Computed values

We ran rev-vdW-DF2 on Cu6CoNi [P-6m2] (remark: doubtful: it includes the strain energy of another functional's geometry) and found that its formation enthalpy is 0.1 eV per atom. We ran DFT-PBEsol on orthorhombic Nb$_3$Rh [#63] and found that its formation enthalpy is -0.2 eV per atom. When hexagonal ScIrNiGa [#186] is calculated with DFT-PBEsol, the formation enthalpy is -0.6 eV per atom. We ran DFT-PBEsol on SrSe4 [C2/c] and found that its formation enthalpy is -0.7 eV per atom. When trigonal RbKHgSb [#164] is calculated with MS-B86bl, the formation enthalpy is -0.3 eV per atom. We ran DFT-HSE06 on Co3Cu2AgIn2 [R3m] and found that its formation enthalpy is 0.0 eV per atom. When trigonal VPt$_3$Se$_4$Te$_4$ [#156] (ferromagnetic) is calculated with vdW-DF2 (remark: doubtful: it includes the strain energy of another functional's geometry), the formation enthalpy is -0.1 eV per atom. We ran SCAN on monoclinic Zr$_4$NiSi$_4$ [#12] (remark: doubtful: it includes the strain energy of another functional's geometry) and found that its formation enthalpy is -1.0 eV per atom.